First-principles data

monoclinic ZrO2 (space group P21/c), Mg on Zr's site next to interstitial H, charge 0, spin 1/2, about C1 symmetry, nucleus: Zr with 7 O at 2.05 to 2.31 Å, 2.12 Å from the atom with the most spin by DD-PBE0 on HSE06 geometries (remark: this charge is never the stable one; the isotropic part lacks core polarization) -> Zr-91 spin-dipolar hyperfine constant A_dip (A∥ = A_iso + 2A_dip) 0.44 MHz